DFT results

| crystal | symmetry | case | method | result |
|---|---|---|---|---|
| Cr8N(100) | P42/mnm | 16.5 Å film | DFT-PBEsol | density of states within about 0.2 eV of the Fermi level 0.983 states/eV per atom |
| Mo3VTe8 | P-6m2 | - | r2SCAN+rVV10 | lattice constant a 3.557 Å; lattice constant c 28.25 Å |
| Al4GaSb5 | I-4m2 | - | DFT-r2SCAN | mean electron effective mass 0.17 electron masses |
| Ni2SrSi2N | I4/mmm | Ca-on-Sr substitution, 1 in 5 | DFT-HSE06 | density of states within about 0.4 eV of the Fermi level 0.252 states/eV per atom |